[r2SCAN] RhRu2LaB2 (space group Cmmm, no. 65), (010) facet, LaRh-terminated, with B beneath: work function = 3.6 eV
[r2SCAN] ZrTi (space group Amm2), (011) surface, ending in 2 Zr over Zr: work function = 3.3 eV
[r2SCAN] Mg3BaGe2 (space group C2/m, no. 12), (100) facet, Mg-terminated, with Ge, Mg and Ba beneath: work function = 3.5 eV
[r2SCAN] LaFe2Al8 (space group Pbam), (010) surface, ending in Al over LaAl: work function = 4.2 eV
[r2SCAN] PtMgCe (space group P-62m, no. 189), (0001) facet, Ce3Pt-terminated, with Mg3Pt2 beneath: work function = 2.9 eV
[r2SCAN] MAX-phase GaMo2C, (0001) facet, Mo-terminated, with C beneath: work function = 4.7 eV
[r2SCAN] Ni4MgCa (space group F-43m, no. 216), (100) facet, terminated by half a layer of Ni, with Mg beneath: work function = 4.1 eV
[r2SCAN] CaLaIr2Ga (space group Imm2), (011) surface, ending in Ga over Ir and Ca: work function = 3.9 eV